Computed values

Within AM05, the monoclinic wolframite-type CuO$_4$W (001) surface (thickness t = 5.0 Å) (remark: not the ground state; doubtful) is found to have an electron work function of 7.03 eV.
Within r²SCAN+rVV10, a two-dimensional structure of PtSe$_4$ is found to have an electron work function of 5.09 eV.
the Al$_2$Ga$_2$Mg (100) surface [I4/mmm, no. 139] (thickness t = 6.2 Å) was studied in PBEsol+D3, where its electron work function equals 4.44 eV.
Within r²SCAN+rVV10+SOC, the Au$_4$Cu$_5$Pt (101) surface [P4/mmm, no. 123] (thickness t = 11.0 Å) is found to have an electron work function of 4.97 eV.